- tetragonal iridium indium oxide (IrIn$_{2}$O$_{6}$) (space group P4$_{2}$/mnm, no. 136), (001)-oriented surface, 14.7 Å thick layer: LDA (remark: doubtful: it includes the strain energy of another functional's geometry) surface energy 1.95 J m-2
- Ca2SnO4 (space group Pbam), P substituting for O (4-fold site), 1 in 16: PBEsol calculated E$_{LUMO}$ − E$_{HOMO}$ 0.158 eV
- trigonal intermetallic Mg$_{3}$HfCo$_{8}$ (space group P3m1, no. 156), neutral antisite magnesium on the cobalt sublattice (Mg$_\text{Co}$) (site 4 of 4), supercell size: 36 atoms, reference: pure elements: PBEsol energy of formation 1.24 eV
- Ga6AlP4As3 (space group Imm2), Zn substituting for Ga (site 6 of 6), 1 in 12: HSE06 calculated largest spacing between adjacent energy levels near the Fermi level 1.822 eV, calculated E$_{LUMO}$ − E$_{HOMO}$ 0.000 eV
- cubic palladium copper arsenide (Pd$_{2}$CuAs) (space group Fm$\bar{3}$m, no. 225): HSE06 near-Fermi-level density of states (DOS, window half-width ≈ 0.4 eV) 0.320 states/eV per atom
- triclinic STe$_{3}$Zn$_{4}$ (space group P1, no. 1), neutral missing tellurium atom (v$_\text{Te}$) (site 2 of 3), supercell size: 32 atoms, reference: pure elements: OFR2 (remark: doubtful: it includes the strain energy of another functional's geometry) energy of formation 3.42 eV
- monoclinic barium scandium gold selenide (BaScAuSe$_{3}$) (space group P2$_{1}$/m, no. 11), neutral missing barium atom (v$_\text{Ba}$), supercell size: 24 atoms, reference: pure elements: HSE06 (remark: doubtful: it includes the strain energy of another functional's geometry) energy of formation 5.54 eV
- trigonal intermetallic ZrNiCuAl (space group P$\bar{3}$m1, no. 164), neutral antisite zirconium on the copper sublattice (Zr$_\text{Cu}$), supercell size: 32 atoms, reference: pure elements: PBEsol energy of formation 2.65 eV
- monoclinic BrCl$_{3}$Nb (space group C2/m, no. 12), neutral interstitial xenon atom (Xe$_\text{i}$), simulation box of 30 atoms: HSE06+D3(BJ) calculated largest spacing between adjacent energy levels near the Fermi level 1.785 eV, calculated E$_{LUMO}$ − E$_{HOMO}$ 1.785 eV
- orthorhombic sodium nickel oxide (Na$_{2}$NiO$_{2}$) (space group Cmc2$_{1}$, no. 36), neutral missing nickel atom (v$_\text{Ni}$), simulation box of 30 atoms: HSE06 calculated E$_{LUMO}$ − E$_{HOMO}$ 1.255 eV, total spin magnetic moment of the cell 2 μB, maximum local spin moment 0.816 μB
- orthorhombic intermetallic Ba$_{2}$Ga$_{3}$Al (space group Fmmm, no. 69), neutral native barium interstitial (Ba$_\text{i}$), simulation box of 24 atoms: MS1 near-Fermi-level density of states (DOS, window half-width ≈ 0.4 eV) 0.507 states/eV per atom
- monoclinic Ag$_{6}$P$_{2}$STe$_{7}$ (space group Pm, no. 6): r2SCAN crystallographic density D$_{x}$ 5.806 g/cc, mean nearest-neighbour distance 2.509 Å, cell length a 7.137 Å, lattice parameter b 8.637 Å, length of lattice vector c 7.585 Å, lattice angle β of the conventional cell 90.14 deg
- Co3NiAg2Al15 (space group Cm): PBEsol near-Fermi-level density of states (DOS, window half-width ≈ 0.4 eV) 0.456 states/eV per atom, electron spin polarization in an energy window around E$_{F}$ -10.67 %, maximum local spin moment 0.511 μB, energy relative to the composition-weighted average of CoNiAl$_{5}$ and CoAgAl$_{5}$ in their R3m forms 12.65 meV atom⁻¹
- orthorhombic intermetallic Ba$_{2}$CdBi$_{2}$ (space group Cmc2$_{1}$, no. 36): r2SCAN enthalpy of formation -0.96 eV per atom
- MnFe7 (space group Cmmm), (100) surface, 4.2 Å film: HSE06 near-Fermi-level density of states (DOS, window half-width ≈ 0.2 eV) 0.296 states/eV per atom, electron spin polarization in an energy window around E$_{F}$ 16.72 %, maximum local spin moment 4.157 μB
- Rb2TcBr2I4 (space group C2/m): r2SCAN near-Fermi-level density of states (DOS, window half-width ≈ 0.2 eV) 1.353 states/eV per atom